First-principles data

HSE06 gives In-on-Hf substitutional defect near the amorphous HfO$_2$/amorphous InGaZn$_4$O$_7$ heterointerface (layer: amorphous HfO$_2$, distance from interface 2: 2.0 Å, bonded atoms: 8 O) (remark: one site in one model; shallow levels aren't counted; includes a wider rearrangement of the stack) a stable charge with the Fermi level at the VBM of amorphous InGaZn4O7 of 1 e and a stable charge with the Fermi level at the CBM of amorphous InGaZn4O7 of -1 e.